DFT results

Compound & Symmetry & Theory & Result \\
\hline
ZnMgSi$_2$P$_4$ & Cm, no. 8 & HSE06 & E$_{form}$ -0.4 eV/atom \\
Cs2NaAlCl6 & Fm-3m & HSE06 & computed VBM–CBM gap 5.5 eV \\